Simulation summary

TlYS2 in R-3m, carriers: both by PBEsol, with the gap widened to HSE06's → optical dielectric constant ε∞ with the gap opened to match HSE06 6.7, ε_static (Eg widened to the HSE06 value) 25.3